## (0001) surface of β-Si3N4 with 6.0 OH and 6.0 NH groups per square nanometre, reaction O-H* + Hf(NMe2)4 → O-Hf(NMe2)3* + HNMe2 (Hf(NMe2)4 = tetrakis(dimethylamido)hafnium) at a full inhibitor layer of bis(dimethylamino)dimethylsilane (bound by SiMe2(NMe2)2 + H* → SiC4H12N* + C2H7N; 2.0 per nm²), simulation cell cross-section 1.50 nm²
ωB97M-V//r2SCAN+rVV10 results
remark: not checked against measurements; the separated products may be too high; the slab has a lower form
ΔE_rxn (separated reactants → separated products): 0.62 eV

## the reaction BH2OC(CH3)(CHC(CH3)(O))* → BHOC(CH3)(CHC(CH3)(O))* + H* on Mo(111)
rev-vdW-DF2 results
remark: not checked against measurements
reaction energy relative to isolated adsorbed species, without coadsorbate interactions: -0.42 eV

## bare Ru(0001) slab, reaction Ru(chd)(CO)3 → Ru(chd)(CO)3* (between the inhibitors; Ru(chd)(CO)3 = tricarbonyl(1,3-cyclohexadiene)ruthenium) at a full inhibitor layer of (dimethylamino)trimethylsilane (bound by SiMe3(NMe2) → SiC5H14N* + ½ H2; 1.9 per nm²), simulation cell cross-section 1.57 nm²
r2SCAN+rVV10 results
remark: not checked against measurements; the inhibitors move aside, over an unknown barrier
energy of the adsorbed products relative to the separated reactants: -3.18 eV

## Cl loss from Ta(NH)Cl3* to give Ta(NH)Cl2* and Cl* on the N-terminated (10-11) facet of epsilon-TaN
rev-vdW-DF2 results
remark: this method puts whole depositions too far uphill
reaction energy relative to isolated adsorbed species, without coadsorbate interactions: -0.96 eV

## W(110) with 0.9 F per nm² on its terrace, etch step *WF + *F → WF2(g) (the W is an adatom, and takes F from the terrace), 1.13 nm² cell
r2SCAN+rVV10 results
remark: not checked against measurements
ΔE_rxn (to separated products): 6.29 eV
surface reaction energy before product desorption: -0.23 eV
energy change on desorption of the gaseous product: 6.52 eV

## reaction RhCp(CO)2* → RhCp(CO)* + CO* on Rh(111)
rev-vdW-DF2 results
remark: this method puts whole depositions too far uphill
reaction energy relative to isolated adsorbed species, without coadsorbate interactions: -0.60 eV

## CHCHCCHCHC* → CCHCHCCHC* + H* on C49 TiSi2(021) (Si-terminated, a < c < b setting)
optB88-vdW//rev-vdW-DF2 results
remark: not checked against measurements; the surface itself rearranges
reaction energy relative to isolated adsorbed species, without coadsorbate interactions: 0.47 eV

## SiCl3CH2CHCH2* → SiCl2CH2CHCH2* + Cl* on the Si-terminated CoSi2(111) surface
r2SCAN+rVV10//rev-vdW-DF2 results
remark: not checked against measurements
reaction energy relative to isolated adsorbed species, without coadsorbate interactions: -1.23 eV

## hydroxylated ZrO2(-111) in the monoclinic phase, with 4.5 bridging OH/nm², reaction C4H10O3P* + H2O → BuPO3H2 + OH* at a full inhibitor layer of butylphosphonic acid (bound by BuPO3H2 + OH* → PC4H10O3* + H2O; 4.5 per nm²), simulation cell cross-section 1.33 nm²
r2SCAN+rVV10 results
remark: this method missed its lab check on layers' densities and losses; the reference surface relaxed to a lower form
energy of the adsorbed products relative to the separated reactants: 0.32 eV

## Si(110) surface with its remaining dangling bonds terminated by H, reaction SiH3* + H* → SiH2* + H2(g) (elimination from an adsorbed fragment; the group's H leaves with the other site's H) at two bonded surface atoms (Ge-SiH3 and Ge-H), periodic surface cell, 1.25 nm²
HSE06-D3(BJ)//r2SCAN+rVV10 with a ωB97M-V cluster correction results
remark: not checked against measurements; the path's product lies well above the lowest
reaction energy with products at infinite separation: 2.24 eV
ΔE_rxn (adsorbed products, before desorption): 2.16 eV
ΔE_des of the gaseous product: 0.08 eV

## α-cristobalite SiO2(101) terminated by 4.9 non-geminal single silanol groups per nm², reaction O-H* + Zr(NEtMe)4 → O-Zr(NEtMe)3* + HNEtMe (first ligand exchange), periodic surface cell, 1.63 nm²
ωB97M-V//r2SCAN+rVV10 results
remark: not checked against measurements
reaction energy ΔE, separated reactants → separated products, at the most favorable site found: -2.12 eV

## SiClI3* → SiI3* + Cl* on the Si-terminated TaSi2(10-12) surface
r2SCAN+rVV10//rev-vdW-DF2 results
remark: not checked against measurements
reaction energy relative to isolated adsorbed species, without coadsorbate interactions: -1.43 eV

## the reaction Ir(hfac)(CO)2* + H* → Ir(CO)2* + Hhfac* on Ir(111), Hhfac: hexafluoroacetylacetone (enol), hfac: hexafluoroacetylacetonate
optB88-vdW//rev-vdW-DF2 results
remark: this method puts whole depositions too far uphill
reaction energy relative to isolated adsorbed species, without coadsorbate interactions: 0.16 eV

## SiH3Br* → SiH2Br* + H* on the Si-terminated tetragonal MoSi2(112) surface
RPBE//rev-vdW-DF2 results
remark: not checked against measurements
reaction energy relative to isolated adsorbed species, without coadsorbate interactions: -1.10 eV

## Cl-terminated Si(100)-(2×1), one Cl per dimer atom, etch step (*Ge)2(*SiCl)SiCl → the surface without it + SiCl2(g) (SiCl2 leaving, with its neighbour's Cl; Ge in place of two of the site's Si neighbours), 1.18 nm^2 surface supercell
r2SCAN+rVV10 results
remark: this method missed its lab check on desorption; for the first to leave a perfect terrace
ΔE_rxn (to separated products): 5.24 eV
energy change on desorption of the gaseous product: 0.59 eV

## hydroxylated MgO(111) with 13.1 bridging OH groups nm⁻², reaction O-H* + O-Mg(C5H5)* → (O)2Mg* + CpH (later ligand exchange; following O-H* + MgCp2 → O-Mg(C5H5)* + CpH; the grafted Mg is bonded to one O and two OH of the surface), periodic surface cell, 0.91 nm²
HSE06-D3(BJ)//r2SCAN+rVV10 results
remark: not checked against measurements
reaction energy with products at infinite separation: 2.80 eV